Computed values

crystal & space group & system & functional & remark & result \\
\hline
intermetallic Nb6NiAu & Pm-3 & - & r²SCAN & - & density 9.902 g/cm³; mean distance to the nearest neighbour 2.603 Å; lattice constant a 5.147 Å; mean distance from the Ni site to its 12 nearest neighbours 2.864 Å \\
cesium cadmium tin iodide (Cs2CdSnI6) & Fm-3m & - & PET-OMat-S (machine-learned potential) & - & formation energy -1.07 eV per atom \\
vanadium cobalt silicide (V2CoSi2) & Immm & - & r²SCAN & without LO-TO splitting & highest zone-center phonon 556 cm⁻¹ \\
intermetallic LaAgIn2 & R3m & - & GGA-PBEsol & - & lowest optical phonon at the zone centre (negative if imaginary) 82.02 cm⁻¹ \\
yttrium lutetium hydride (YLuH4) & P4/mmm & superlattice, 1/1 stacking & HSE & - & volume 11.1 Å³ per atom \\
MoNi2Al & P4/mmm & - & r²SCAN & - & resistivity from phonons at 300 K (in the basal plane) 18.63 μΩ cm; resistivity from phonons at 300 K (along c) 28.82 μΩ cm; electron-phonon coupling constant λ 0.558; electrons' mean free path at 300 K 4.435 nm \\
strontium iron silver oxide (Sr2FeAgO6) & R-3 & - & GGA-PBEsol & - & lowest optical phonon at the zone centre (negative if imaginary) 32.54 cm⁻¹ \\
intermetallic Rh6ZnAgGa4 & I4/mmm & - & GGA-PBEsol & - & longitudinal speed of sound in a polycrystal 5.362 km/s; transverse speed of sound in a polycrystal 2.750 km/s; elastic Debye temperature 383.5 K \\